We ran ωB97M-V//ωB97X-D3(BJ) on gas-phase ligand exchange between CrO2Cl2 and AlH(CH3)2 to form CrH(O)2Cl and Al(CH3)2Cl (remark: not checked against measurements; a species has a lower, rearranged form) and found that its enthalpy of reaction at 298 K is -99.0 kJ/mol, its ΔrG(100 °C, 1 bar) is -103.2 kJ/mol, its ΔrG(200 °C, 1 bar) is -104.3 kJ/mol, its ΔrG(300 °C, 1 bar) is -105.3 kJ/mol and its ΔrG(400 °C, 1 bar) is -106.2 kJ/mol.
We ran LAK on r2SCAN geometries on an O atom (bonded to 1 In and 3 Zn; 2.81 Å from the defect) at interstitial H (charge -1; as a hydroxyl; nearest metals In at 2.6 Å, Zn at 2.7 Å, In at 2.7 Å, Zn at 2.9 Å and Zn at 2.9 Å) in amorphous ternary oxide containing indium and zinc in a mole ratio of 1 to 3 (remark: such values missed their lab check; a learned potential made the glass; it may ionize in a larger cell; metals trap two of the electrons, and in HSE06 such forms are almost never as stable as charge +1; includes a lasting rearrangement of the glass; the sign means little, as η is near 1) and found that its ¹⁷O NMR quadrupolar coupling parameter C_Q is -2.74 MHz.
When the oxygen self-interstitial (O(i)) in m-ZrO2 (M_tot = 0 μ_B at q = 0, M_tot = 1 μ_B at q = -1) is calculated with DD-r2SCAN (remark: a lower electronic state was found; one charge is never the lowest (negative U); such values missed their lab check), the vertical photoionization energy for electron emission from charge state -1 is 5.84 eV.
We ran r²SCAN on the sulfur-vacancy pair (S(O)–V(O)) in monoclinic HfO2 in No. 14 (net charge -2, at the O lattice position having 3 Hf atoms 2.04 to 2.14 Å away) (remark: such values missed their lab check) and found that its O 1s binding energy shift relative to defect-free bulk in the initial-state approximation (single atom 2.5 Å from the defect centre) is -0.19 eV, its O 1s binding energy shift relative to defect-free bulk in the initial-state approximation (single atom 2.7 Å from the defect centre) is -0.67 eV, its O 1s binding energy shift relative to defect-free bulk in the initial-state approximation (single atom 2.8 Å from the defect centre) is -0.34 eV, its O 1s binding energy shift relative to defect-free bulk in the initial-state approximation (single atom 3.1 Å from the defect centre) is -0.45 eV, its O 1s binding energy shift relative to defect-free bulk in the initial-state approximation (single atom 3.2 Å from the defect centre) is -0.60 eV and its O 1s binding energy shift relative to defect-free bulk in the initial-state approximation (single atom 3.3 Å from the defect centre) is -0.17 eV.